DD-PBE0 on HSE06 geometries predicts that a pair made of substitutional B and substitutional Zn (B<sub>Si</sub>–Zn<sub>Si</sub>) in Si (silicon) (charge 0, spin 1/2, about Cs symmetry, nucleus: Si with 3 Si at 2.32 to 2.36 Å and 1 Zn at 2.42 Å, with the most spin, mean of 2 alike) (remark: the ground state is unsure; probably depends on the cell's size) has a net spin on the atom (in its Voronoi cell) of 0.130 electrons.
hybrid DFT (HSE06) gives interstitial F in zinc-blende SiGe (F-43m) (an ordered alloy, charge 0, spin 1/2, about Cs symmetry, nucleus: Ge with 1 F at 2.20 Å and 3 Si at 2.36 Å, with the most spin) (remark: this charge is never the stable one) a net spin on the atom (in its Voronoi cell) of 0.312 electrons, a net s spin on the atom (in its PAW sphere) of 0.024 electrons, a net p spin on the atom (in its PAW sphere) of 0.141 electrons and a net d spin on the atom (in its PAW sphere) of 0.006 electrons.
DD-PBE0 on HSE06 geometries predicts that a pair made of an interstitial O atom and an interstitial O atom (O<sub>i</sub>–O<sub>i</sub>) in β-silicon nitride (P6<sub>3</sub>/m, No. 176) (charge -1, spin 1/2, about C1 symmetry, nucleus: Si with 4 N at 1.72 to 1.75 Å, 2.65 Å from the atom with the most spin) has a net spin on the atom (in its Voronoi cell) of 0.017 electrons.
DD-PBE0 on HSE06 geometries predicts that a pair made of a Ga vacancy and an interstitial H atom (V<sub>Ga</sub>–H<sub>i</sub>) in GaAs (gallium arsenide) (charge 0, spin 1, about Cs symmetry, nucleus: As with 3 Ga at 2.44 to 2.47 Å, 3.68 Å from the atom with the most spin) (remark: the ground state is unsure) has a net spin on the atom (in its Voronoi cell) of 0.194 electrons.